Computed values

At the transition-state theory on RPBE//r2SCAN+rVV10 level, the etch step (*O)3Si(NH2) + HF(g) → (*O)2SiF(NH2) + *OH (HF breaking the Si-O back bond) on α-cristobalite SiO2(101) with 4.9 single silanols per nm² (1.63 nm² cell) (remark: r2SCAN+rVV10 missed its lab check on barriers; a higher saddle may lie on the way) shows a log base 10 of the number of barrier crossings per second per open site from the gas at 250 °C and 1 Torr of -7.8, a log base 10 of the number of barrier crossings per second per open site from the gas at 600 °C and 1 Torr of -3.8, a log10 of the elementary-step rate constant in s⁻¹ from the adsorbed state at T = 25 °C of -14.0, a log10 of the elementary-step rate constant in s⁻¹ from the adsorbed state at T = 250 °C of -2.6 and a log10 of the elementary-step rate constant in s⁻¹ from the adsorbed state at T = 600 °C of 3.5. At the transition-state theory on ωB97M-V//r2SCAN+rVV10 level, the ligand transfer F* + Zn(CH3)2 → CH3* + ZnF(CH3), which hands CH3 to a top Hf atom (originally bonded to 5 F and 1 O) on am-HfO2 with 6.7 F per nm² of surface (1.19 nm² slab cell) (remark: r2SCAN+rVV10 missed its lab check on barriers; a higher saddle may lie on the way; a lower path may exist; one patch of a glass that a learned potential made; the barrier may be largely the molecule's release from another site; the products lie above the transition state; the surface is metastable, as it has a lower form) shows a log10 of the rate in s⁻¹ at which a free site reacts over the barrier with the gas at 1 Torr, 150 °C of -2.1, a log10 of the rate in s⁻¹ at which a free site reacts over the barrier with the gas at 1 Torr, 250 °C of -1.4, a log10 of the rate in s⁻¹ at which a free site reacts over the barrier with the gas at 1 Torr, 350 °C of -0.9, a log10 k_ads→TS (s⁻¹) at 150 °C, adsorbed state as reactant of -0.7, a log10 k_ads→TS (s⁻¹) at 250 °C, adsorbed state as reactant of 2.0 and a log10 k_ads→TS (s⁻¹) at 350 °C, adsorbed state as reactant of 3.8. At the transition-state theory on rev-vdW-DF2//r2SCAN+rVV10 level, the etch step (*Si)3SiCl + H2O(g) → (*Si)2SiCl(OH) + *SiH (H2O breaking the Si-Si back bond) on H/Si(111) at a coverage of one H on every top-layer Si atom (A_cell = 1.15 nm²) (remark: r2SCAN+rVV10 missed its lab check on barriers) shows a log base 10 of the number of barrier crossings per second per open site from the gas at 25 °C and 1 Torr of -26.4, a log base 10 of the number of barrier crossings per second per open site from the gas at 250 °C and 1 Torr of -14.1, a log base 10 of the number of barrier crossings per second per open site from the gas at 600 °C and 1 Torr of -7.4 and a log10 of the elementary-step rate constant in s⁻¹ from the adsorbed state at T = 25 °C of -20.2. According to transition-state theory on r2SCAN+rVV10, the ligand transfer F* + SOCl2 → Cl* + SOFCl, which hands Cl to a top Zn atom (originally bonded to 4 F and 1 O) on fluorinated hexagonal wurtzite (P6_3mc) ZnO(10-10) with 11.9 F/nm² (1.34 nm² slab cell) (remark: this method missed its lab check on barriers; the products lie above the transition state; the surface is metastable, as it has a lower form) has a log10 of the rate in s⁻¹ at which a free site reacts over the barrier with the gas at 1 Torr, 150 °C of -0.5, a log10 of the rate in s⁻¹ at which a free site reacts over the barrier with the gas at 1 Torr, 250 °C of -0.3, a log10 of the rate in s⁻¹ at which a free site reacts over the barrier with the gas at 1 Torr, 350 °C of -0.2, a log10 k_ads→TS (s⁻¹) at 150 °C, adsorbed state as reactant of 5.2, a log10 k_ads→TS (s⁻¹) at 250 °C, adsorbed state as reactant of 6.6 and a log10 k_ads→TS (s⁻¹) at 350 °C, adsorbed state as reactant of 7.5. According to transition-state theory on rev-vdW-DF2//r2SCAN+rVV10, the reaction GaCH3(g) + NH2* → NH(GaH(CH3))* (insertion in a surface bond) at a surface Al atom on otherwise hydrogen-covered AlN(0001) surface (three-quarters of the surface atoms H-terminated, an adjacent Al among them, A = 1.00 nm² per cell) (remark: not checked against measurements; a higher saddle may lie on the way; the surface rearranged as it relaxed) has a decadic logarithm of the rate per available site in 1/s, from the gas phase over the barrier, at 1 Torr and 1100 °C of 1.3, a decadic logarithm of the rate per available site in 1/s, from the gas phase over the barrier, at 1 Torr and 1350 °C of 1.5 and a decadic logarithm of the rate per available site in 1/s, from the gas phase over the barrier, at 1 Torr and 1600 °C of 1.7. At the transition-state theory on ωB97M-V//r2SCAN+rVV10 level, the reaction SiH3CH3(g) → SiH3* + CH3* (dissociative adsorption; SiH3 goes to the Ge atom and CH3 to the Si atom) at the two atoms of one dimer (bare Si and bare Ge) on otherwise H-saturated Si(001)(2×1) (in-plane supercell area 2.36 nm²) (remark: r2SCAN+rVV10 missed its lab check on barriers) shows a decadic logarithm of the rate per available site in 1/s, from the gas phase over the barrier, at 1 Torr and 400 °C of -5.2, a decadic logarithm of the rate per available site in 1/s, from the gas phase over the barrier, at 1 Torr and 600 °C of -3.6, a decadic logarithm of the rate per available site in 1/s, from the gas phase over the barrier, at 1 Torr and 800 °C of -2.6, a decadic logarithm of the rate per available site in 1/s, from the gas phase over the barrier, at 1 Torr and 1000 °C of -1.8, a log10 k_ads→TS (k in s⁻¹) at 400 °C of 1.2 and a log10 k_ads→TS (k in s⁻¹) at 600 °C of 3.7. According to transition-state theory on r2SCAN+rVV10, the reaction SiCl3CH3(g) → SiCl2CH3* + Cl* (dissociative adsorption) at two neighbouring atoms of a step's edge (bare Si and bare Si) on otherwise H-covered 4H-SiC(000-1) with bilayer steps (2.62 nm² cell) (remark: this method missed its lab check on barriers; a barrierless path may exist; a higher saddle may lie on the way; a spin crossing wasn't calculated; a structure isn't fully relaxed; its electronic state is in doubt) has a decadic logarithm of the rate per available site in 1/s, from the gas phase over the barrier, at 1 Torr and 1100 °C of 1.4, a decadic logarithm of the rate per available site in 1/s, from the gas phase over the barrier, at 1 Torr and 1350 °C of 1.6 and a decadic logarithm of the rate per available site in 1/s, from the gas phase over the barrier, at 1 Torr and 1600 °C of 1.7. At the transition-state theory on ωB97M-V//r2SCAN+rVV10 level, the reaction N-MoCl4* + N2H4 → N-MoCl3(NHNH2)* + HCl (co-reactant's ligand exchange; following N-H* + MoCl5 → N-MoCl4* + HCl; the grafted Mo is bonded to one N of the surface; one surface proton has also moved) on β-Si3N4(0001) with 6.0 NH2 and 6.0 NH per nm² (1.50 nm² cell) (remark: r2SCAN+rVV10 missed its lab check on barriers; a lower path may exist; the products lie above the transition state; the saddle may be that of another motion) shows a decadic logarithm of the rate per available site in 1/s, from the gas phase over the barrier, at 1 Torr and 200 °C of 0.1, a decadic logarithm of the rate per available site in 1/s, from the gas phase over the barrier, at 1 Torr and 300 °C of 0.4, a decadic logarithm of the rate per available site in 1/s, from the gas phase over the barrier, at 1 Torr and 400 °C of 0.7, a log10 k_ads→TS (k in s⁻¹) at 100 °C of -1.2, a log10 k_ads→TS (k in s⁻¹) at 200 °C of 1.9 and a log10 k_ads→TS (k in s⁻¹) at 300 °C of 3.9. According to transition-state theory on RPBE//r2SCAN+rVV10, the reaction SiH2Cl2(g) → SiHCl2* + H* (dissociative adsorption) at the two atoms of one dimer (bare Ge and bare Ge) on clean Si0.75Ge0.25(001)-2×1, strained to the lattice of Si (−1.0%) (2.36 nm² cell) (remark: r2SCAN+rVV10 missed its lab check on barriers; one random arrangement of the alloy) has a decadic logarithm of the rate per available site in 1/s, from the gas phase over the barrier, at 1 Torr and 400 °C of -5.2, a decadic logarithm of the rate per available site in 1/s, from the gas phase over the barrier, at 1 Torr and 600 °C of -3.6, a decadic logarithm of the rate per available site in 1/s, from the gas phase over the barrier, at 1 Torr and 800 °C of -2.6 and a decadic logarithm of the rate per available site in 1/s, from the gas phase over the barrier, at 1 Torr and 1000 °C of -1.8. At the transition-state theory on r2SCAN+rVV10 level, the etch step CF4(g) → CF3 (on 1 Pd) + F (on 3 Pd) (CF4 breaking its C-F bond) on Pd(111) at zero adsorbate coverage (1.05 nm² slab cell) (remark: not checked against measurements; r2SCAN+rVV10's magnetism here may be an artefact) shows a log10 of the rate in s⁻¹ at which a free site reacts over the barrier with the gas at 1 Torr, 25 °C of -28.8, a log10 of the rate in s⁻¹ at which a free site reacts over the barrier with the gas at 1 Torr, 250 °C of -14.4, a log10 of the rate in s⁻¹ at which a free site reacts over the barrier with the gas at 1 Torr, 600 °C of -6.6, a log10 k_ads→TS (s⁻¹) at 25 °C, adsorbed state as reactant of -23.1, a log10 k_ads→TS (s⁻¹) at 250 °C, adsorbed state as reactant of -7.2 and a log10 k_ads→TS (s⁻¹) at 600 °C, adsorbed state as reactant of 1.3. At the transition-state theory on r2SCAN+rVV10 level, the reaction Si3H8(g) → SiH(SiH3)2* + H* (dissociative adsorption) at neighbouring atoms of two dimers in one row (bare Ge and bare Ge) on adsorbate-free Ge(001)-(2×1) (in-plane supercell area 2.56 nm²) (remark: this method missed its lab check on barriers) shows a decadic logarithm of the rate per available site in 1/s, from the gas phase over the barrier, at 1 Torr and 300 °C of 1.8, a decadic logarithm of the rate per available site in 1/s, from the gas phase over the barrier, at 1 Torr and 400 °C of 1.5, a decadic logarithm of the rate per available site in 1/s, from the gas phase over the barrier, at 1 Torr and 500 °C of 1.4, a log10 k_ads→TS (k in s⁻¹) at 300 °C of 7.9, a log10 k_ads→TS (k in s⁻¹) at 400 °C of 8.5 and a log10 k_ads→TS (k in s⁻¹) at 500 °C of 9.0. At the transition-state theory on HSE06-D3(BJ)//r2SCAN+rVV10 level, the reaction SiH4(g) → SiH3* + H* (dissociative adsorption; SiH3 goes to the P atom and H to the Si atom) at the two atoms of one dimer (bare Si and bare P) on adsorbate-free Si(001)-(2×1) (in-plane supercell area 2.36 nm²) (remark: r2SCAN+rVV10 missed its lab check on barriers; its electronic state is in doubt) shows a decadic logarithm of the rate per available site in 1/s, from the gas phase over the barrier, at 1 Torr and 400 °C of 1.8, a decadic logarithm of the rate per available site in 1/s, from the gas phase over the barrier, at 1 Torr and 600 °C of 2.1, a decadic logarithm of the rate per available site in 1/s, from the gas phase over the barrier, at 1 Torr and 800 °C of 2.4 and a decadic logarithm of the rate per available site in 1/s, from the gas phase over the barrier, at 1 Torr and 1000 °C of 2.6. At the transition-state theory on ωB97M-V//r2SCAN+rVV10 level, the ligand transfer F* + AlCl(CH3)2 → CH3* + AlFCl(CH3), which hands CH3 to a top Zr atom (originally bonded to 5 F and 3 O) on fluorinated m-ZrO2(-111), F areal density 18.0 × 10¹⁴ cm⁻² (1.33 nm² slab cell) (remark: r2SCAN+rVV10 missed its lab check on barriers; a higher saddle may lie on the way; a lower path may exist; the barrier may be largely the molecule's release from another site; the products lie above the transition state; the starting site has a lower form; the surface is metastable, as it has a lower form) shows a log10 of the rate in s⁻¹ at which a free site reacts over the barrier with the gas at 1 Torr, 350 °C of -0.3, a log10 k_ads→TS (s⁻¹) at 150 °C, adsorbed state as reactant of -3.6, a log10 k_ads→TS (s⁻¹) at 250 °C, adsorbed state as reactant of -0.6 and a log10 k_ads→TS (s⁻¹) at 350 °C, adsorbed state as reactant of 1.4. According to transition-state theory on RPBE//r2SCAN+rVV10, the reaction AsH3(g) → AsH2* + H* (dissociative adsorption; AsH2 goes to the Si atom and H to the Sn atom) at the two atoms of one dimer (bare Si and bare Sn) on clean Si(001)-2×1 (2.36 nm² cell) (remark: r2SCAN+rVV10 missed its lab check on barriers; a lower path may exist) has a decadic logarithm of the rate per available site in 1/s, from the gas phase over the barrier, at 1 Torr and 400 °C of -0.9, a decadic logarithm of the rate per available site in 1/s, from the gas phase over the barrier, at 1 Torr and 600 °C of -0.2, a decadic logarithm of the rate per available site in 1/s, from the gas phase over the barrier, at 1 Torr and 800 °C of 0.4, a decadic logarithm of the rate per available site in 1/s, from the gas phase over the barrier, at 1 Torr and 1000 °C of 0.7, a log10 k_ads→TS (k in s⁻¹) at 400 °C of 6.5 and a log10 k_ads→TS (k in s⁻¹) at 600 °C of 7.9. At the transition-state theory on RPBE//r2SCAN+rVV10 level, the reaction H2S(g) → SH* + H* (dissociative adsorption; SH goes to the In atom and H to the P atom) at two bonded surface atoms (bare In and bare P) on clean InP(110) surface (A_cell = 1.47 nm²) (remark: r2SCAN+rVV10 missed its lab check on barriers) shows a decadic logarithm of the rate of passage over the barrier (s⁻¹ per empty site) starting from gas at 1 Torr and 400 °C of -0.9, a decadic logarithm of the rate of passage over the barrier (s⁻¹ per empty site) starting from gas at 1 Torr and 550 °C of -0.2, a decadic logarithm of the rate of passage over the barrier (s⁻¹ per empty site) starting from gas at 1 Torr and 700 °C of 0.3, a log10 surface reaction rate constant (s⁻¹, from the adsorbed state, 400 °C) of 7.7, a log10 surface reaction rate constant (s⁻¹, from the adsorbed state, 550 °C) of 8.7 and a log10 surface reaction rate constant (s⁻¹, from the adsorbed state, 700 °C) of 9.4. At the transition-state theory on ωB97M-V//r2SCAN+rVV10 level, the reaction O-AlEt2* + H2O → O-AlEt(OH)* + C2H6 (co-reactant's ligand exchange; following O-H* + AlEt3 → O-AlEt2* + C2H6; the grafted Al is bonded to one O and one OH of the surface) on hydroxyl-terminated α-Al2O3(0001), 15.3 bridging OH per nm² (in-plane supercell area 1.37 nm²) (remark: r2SCAN+rVV10 missed its lab check on barriers) shows a decadic logarithm of the rate per available site in 1/s, from the gas phase over the barrier, at 1 Torr and 100 °C of 0.8, a decadic logarithm of the rate per available site in 1/s, from the gas phase over the barrier, at 1 Torr and 200 °C of 1.1, a decadic logarithm of the rate per available site in 1/s, from the gas phase over the barrier, at 1 Torr and 300 °C of 1.3, a decadic logarithm of the rate per available site in 1/s, from the gas phase over the barrier, at 1 Torr and 400 °C of 1.4, a log10 k_ads→TS (k in s⁻¹) at 100 °C of 3.3 and a log10 k_ads→TS (k in s⁻¹) at 200 °C of 5.2.